r²SCAN run on Cu2ZrSSeTe (space group C2/m, No. 12), (001) surface, 21.1 Å film finished: ionization potential = 4.3 eV
HSE06+D3(BJ) run on Mo2SSe2Te (space group Cm, No. 8) finished: calculated maximum gap around the Fermi energy = 0.950 eV, calculated HOMO-LUMO gap = 0.950 eV
PBEsol run on AuAlS2 (space group C2/m) finished: arithmetic mean of the Voigt and Reuss shear moduli = 30.72 GPa, modulus of elasticity (Hill average) = 82.40 GPa, ν_VRH = 0.341, longitudinal wave velocity of the polycrystalline aggregate = 4.504 km s⁻¹, S-wave velocity of the polycrystalline material = 2.212 km s⁻¹, Θ_D (elastic) = 276.9 K
HSE06 run on CuSe2 (space group P63/mmc, No. 194), (10-10) surface, 9.8 Å film finished: work function Φ = 5.4 eV
r²SCAN run on Ti4Ni4Ge3Si5 (space group Pm), Co substituting for Ni (site 1 of 4), 1 in 8 finished: lattice constant a = 5.802 Å, lattice parameter b = 2.998 Å, c = 13.15 Å, average distance from the dopant site to its 6 nearest neighbors = 2.383 Å, ΔV/V (per-atom volumes) = -0.250 %
HLE17 run on TaRu5Si4 (space group P4/mmm, No. 123) (remark: doubtful) finished: DOS within ~0.2 eV of E_F = 0.365 states/eV per atom
r²SCAN+D4 run on InGaAl4P6 (space group P3m1), neutral P vacancy (site 6 of 6), 36-atom cell, from the pure elements (remark: doubtful: it includes the strain energy of another functional's geometry) finished: formation enthalpy = 4.4 eV
r²SCAN+SOC run on Ir7Ga (space group Fm-3m, No. 225), Hg_Ga defect, 1 in 4 (remark: doubtful) finished: DOS within ~0.4 eV of E_F = 0.815 states/eV per atom
HSE06 run on Ti5FeN6 (space group C2/m, No. 12), (010) surface, 4.5 Å film (remark: not the ground state) finished: work function Φ = 3.3 eV
r²SCAN run on CrIr (space group P4/mmm), (101) surface, 10.7 Å film (remark: doubtful) finished: surface formation energy = 1.8 J/m^2
r²SCAN+rVV10 run on Mn4GeS8 (space group F-43m, No. 216) (remark: doubtful: it includes the strain energy of another functional's geometry) finished: E_f = -0.8 eV per atom
PBEsol run on Rh6CuAl5 (space group C2/m, No. 12), Cu_Rh^0 defect (next to 6 Al and 2 Cu), 36-atom cell finished: DOS within ~0.4 eV of E_F = 0.235 states/eV per atom
TM run on Mg5Y6Bi (space group Immm, No. 71) finished: DOS within ~0.4 eV of E_F = 0.815 states/eV per atom
r²SCAN run on ordered Sn0.6Ge0.4 (space group F222, No. 22), Sb_Sn defect (site 2 of 3), 1 in 18 finished: lattice constant a = 6.238 Å, lattice parameter b = 6.239 Å, c = 31.24 Å, average distance from the dopant site to its 4 nearest neighbors = 2.785 Å, ΔV/V (per-atom volumes) = 1.033 %
HSE06 run on hexagonal BaTiO3 (space group P63/mmc, No. 194), Cr_Ti defect (site 1 of 2), 1 in 6 finished: calculated HOMO-LUMO gap = 1.618 eV, total spin moment m_s of the cell = 2 Bohr magnetons, max. atomic spin moment m_s = 2.034 Bohr magnetons
r²SCAN+SOC run on Y2Zn6Ge3 (space group P31m, No. 157), Ge_i^0 defect, 33-atom cell, from the pure elements (remark: doubtful: it includes the strain energy of another functional's geometry) finished: formation enthalpy = 2.9 eV